First-principles data

compound; case; functional; remark; zinc segregation energy relative to the mid-slab position, negative values favorable [eV per Zn]
freestanding (100)-oriented Hf0.5Zr0.5O2 thin film 6 cation layers thick, cut from the ferroelectric orthorhombic Pca2_1 phase; polar axis c, Hf and Zr in alternate planes, 1×2 cell, bare, doped with 1 Zn for Hf and 1 O vacancy per 51 Å² cell, dopants in the outermost cation layer at the face with the lower vacuum level before doping; one-shot HSE06 on r2SCAN+rVV10 orbitals and geometries; "the same calculation in r2SCAN+rVV10 missed its lab check; the doped film is only metastable with the dopants in the middle; includes a rearrangement of a face with the dopants in the middle"; -1.506